DFT results

compound	symmetry	case	method	remark	result
GaAl4As3Sb2	R3m	-	HSE06	-	calculated lowest direct band-gap energy E_dir 1.197 eV; directionally averaged hole effective mass (harmonic mean) 0.200 mₑ
Ga2InNAs2	#44	+1.12% shear strain between [100] and [001]	PBEsol	without LO-TO splitting	ω_max(Γ) 434 1/cm
Ni3Ag2Bi	P-6m2	-	HSE06	-	calculated Eg 0.00 eV
Os3Sc3Ge2Si	#189	-	MACE-MPA-0 (machine-learned potential)	without LO-TO splitting	ω_max(Γ) 395 1/cm
Sc2SrO4	#62	-	rigid-ion Morse (force field)	without LO-TO splitting	ω_max(Γ) 716 1/cm
AlCdSbTe	#160	-	r2SCAN	-	formation energy -0.39 eV/atom
CuAu4Si	#123	-	AM05	-	calculated Eg 0.00 eV
Ni5AuSn6	R-3	-	LDA	-	V/N 17.3 Å3/atom
GaCo2Ge	#225	+1.5% biaxial strain in the (001) plane	rev-vdW-DF2	-	magnetic moment per atom 0.31 μB per atom
AuYSTe	#166	-	r2SCAN+D3(BJ)	-	formation energy -1.28 eV/atom
Zn5S2SeTe2	#160	-	B3PW91	-	calculated lowest direct band-gap energy E_dir 1.653 eV
Zn3BeSe3Te	#160	-	PET-OMat-S (machine-learned potential)	-	formation energy -0.59 eV/atom
SrNaP	#166	-	r2SCAN	-	V/N 29.9 Å3/atom
ZrTl2F6	#164	at 2.5 GPa	HSE06	-	calculated lowest direct band-gap energy E_dir 6.200 eV
TiSiC2	#160	-1% uniaxial strain along [0001]	sX-LDA	-	calculated lowest direct band-gap energy E_dir 1.986 eV
Al2Ga2Ca2Se7S	#6	-	PBEsol	-	V/N 25.3 Å3/atom